{"formula": "HfTi2Ga3", "sg": "P-3m1, no. 164", "xc": "AM05", "remark": "doubtful: it includes the strain energy of another functional's geometry", "formation energy per atom [eV/atom]": -0.35}